ferroelectric Pca21-phase ZrO2 with uncompensated V_O (3.12% of O sites), (111) film, biaxial misfit strain +2%, Zr32O62 computational cell, one domain, axis 1 longest, P defined relative to fluorite and pointing along axis 3
functional: DFT (LDA)
remark: not checked against measurements
piezoelectric modulus e33: -1.94 C m⁻²
piezoelectric modulus e31: -1.48 C m⁻²
piezoelectric modulus e32: -1.72 C m⁻²
piezoelectric modulus e15: -0.26 C m⁻²
piezoelectric modulus e24: 0.80 C m⁻²

wurtzite AlN with Mg on 16.7% of the cation sites and Zr on 16.7% of the cation sites, (0001) film at +2% biaxial strain, one quasi-random Al32Mg8Zr8N48 cell, single domain
functional: r²SCAN+rVV10
remark: not checked against measurements
piezoelectric modulus e33: 3.04 C m⁻²
piezoelectric modulus e31: -0.63 C m⁻²
piezoelectric modulus e15: -0.16 C m⁻²
clamped-film piezoelectric coefficient e31,f: -2.60 C m⁻²

polar orthorhombic ZrO2 (No. 29) with Sr on 6.25% of cation sites, filling adjacent cation planes perpendicular to the b axis one after another, and compensating vacancies on 3.12% of O sites, σ = 0, Zr30Sr2O62 simulation cell, monodomain, direction 1 = longest axis, direction 3 = +P defined from the fluorite structure
functional: DFT (LDA)
remark: not checked against measurements
piezoelectric modulus e33: -1.23 C m⁻²
piezoelectric modulus e31: -0.87 C m⁻²
piezoelectric modulus e32: -1.38 C m⁻²
piezoelectric modulus e15: -0.20 C m⁻²
piezoelectric modulus e24: 0.66 C m⁻²

polar orthorhombic (Pca21) Hf0.5Zr0.5O2 with Mg on 6.25% of the cation sites and compensating vacancies on 3.12% of the O sites, (111) film at 0% biaxial strain, one quasi-random Hf15Zr15Mg2O62 cell, single domain, axis 1 the long one and 3 along the polarization as counted from fluorite
functional: DFT-PBEsol
remark: not checked against measurements
piezoelectric modulus e33: -0.89 C m⁻²
piezoelectric modulus e31: -0.72 C m⁻²
piezoelectric modulus e32: -1.12 C m⁻²
piezoelectric modulus e15: -0.02 C m⁻²
piezoelectric modulus e24: 0.72 C m⁻²